Calculated properties

- Rb3AsTeSeS2(011) in Pnma: r2SCAN surface energy per unit area 0.18 J m-2
- Cu3Sc5S4(01-18) in R-3m: r2SCAN (remark: perhaps lowered by a distortion) surface energy per unit area 0.75 J m-2
- Cs4ON10(100) in C2: r2SCAN+rVV10 (remark: perhaps lowered by a distortion) surface energy per unit area 0.31 J m-2
- Rb2AuBi(310) in Cmcm: r2SCAN surface energy per unit area 0.23 J m-2
- CuBS2(0001) in P63/m: r2SCAN surface energy per unit area 0.14 J m-2
- Ti8Tc3Ni5(100) in Pm-3m: r2SCAN surface energy per unit area 2.54 J m-2
- LaTh3Cr8Si8(114) in P4/mmm: PBEsol surface energy per unit area 1.87 J m-2
- TiCr3Al2(10-13) in P-3m1: r2SCAN surface energy per unit area 1.97 J m-2
- cyclododecasulfur (S), (012)-oriented surface: r2SCAN+rVV10 surface energy per unit area 0.14 J m-2
- Fe3Co2Be in P4/mmm, (001) surface: r2SCAN surface energy per unit area 2.27 J m-2
- Nb15Al3Sn2 in P2/m, (100) surface: r2SCAN surface energy per unit area 1.99 J m-2
- SrCaFeNbO6(001) in C2/c: r2SCAN surface energy per unit area 1.18 J m-2
- CoSi(102) in P21/c, no spin: r2SCAN surface energy per unit area 2.11 J m-2
- FeAlRh2O6(01-12) in R3: r2SCAN+U surface energy per unit area 1.56 J m-2
- KAgMnTe2(105) in P4/nmm: r2SCAN+rVV10 surface energy per unit area 0.33 J m-2
- Li8MnCr(PO4)2P2(001) in P-4: r2SCAN surface energy per unit area 0.89 J m-2
- Nb4WMo2Bi(001) in Pmmm: r2SCAN surface energy per unit area 1.95 J m-2
- Be4P2S(11-23) in R-3m: r2SCAN+rVV10 (remark: perhaps lowered by a distortion) surface energy per unit area 0.31 J m-2
- Ta2NbMn3(10-13) in P-3m1, no spin: r2SCAN surface energy per unit area 3.38 J m-2
- Zn2Ge5(NH2)4S10(001) in I-4: r2SCAN surface energy per unit area 0.09 J m-2
- NbV2Si(102) in P42/mmc: r2SCAN surface energy per unit area 2.18 J m-2
- Mn4RuIr2Ga(114) in I-4m2: r2SCAN surface energy per unit area 1.80 J m-2
- Nb3Al(130) in P42/n: r2SCAN surface energy per unit area 2.13 J m-2
- BiAuO2(20-1) in C2/m: r2SCAN surface energy per unit area 0.35 J m-2
- Ac2MgAgSbAs2 in R3m, (11-20) surface: r2SCAN+rVV10 surface energy per unit area 1.02 J m-2
- C5A3 (Ca5Al6O14), (111)-oriented surface: r2SCAN surface energy per unit area 1.28 J m-2
- Ba2BiNbO6(111) in Fm-3m: r2SCAN (remark: may be polar) surface energy per unit area 1.29 J m-2
- Pb2Ni2O7(110) in Fd-3m: r2SCAN surface energy per unit area 0.72 J m-2
- Cs3GeTeS3 in C2/m, (11-2) surface: r2SCAN surface energy per unit area 0.15 J m-2
- Ca6Pt5RhF24 in P-1, (010) surface: r2SCAN surface energy per unit area 0.55 J m-2
- Nb2Tc(103) in I4/mmm: r2SCAN surface energy per unit area 2.68 J m-2
- Ca2SnS4 in P-4, (101) surface: r2SCAN+rVV10 surface energy per unit area 0.65 J m-2